Cu$_2$AgAuGa$_4$O$_8$ (space group C2/m, monoclinic)
functional: OFR2
remark: doubtful: it includes the strain energy of another functional's geometry
formation energy referenced to the R$\bar{3}$m phases of AgAu$_3$Ga$_4$O$_8$ and Cu$_3$AgGa$_4$O$_8$: 1.458 meV per atom